Calculated properties

Crystal	Symmetry	Case	Method	E_vac − E_F [eV]
Pr2CuSi	P21/m	(100) surface	r²SCAN	2.69
BaMg5Au2	Immm, No. 71	(121)-oriented surface	r²SCAN	3.31
ZrW7	P4/mmm	(112) surface	r2SCAN+rVV10	4.75
GaZrSe	P4/nmm	(001) surface	r²SCAN	4.99
TaGa2	Cmcm, No. 63	(021)-oriented surface	r²SCAN	4.28
Y11Ge10	I4/mmm	(111) surface	r²SCAN	3.21
Tm5Co2Au	I4/mcm, No. 140	(001)-oriented surface	r²SCAN	3.46
Magnéli phase V5O9	P-1	(10-1) surface	r²SCAN	4.90
CaAg10Zn2	Fmmm	(100) surface	r²SCAN	4.04
Nb3Pd	Cmmm, No. 65	(113)-oriented surface	GGA-PBEsol	4.42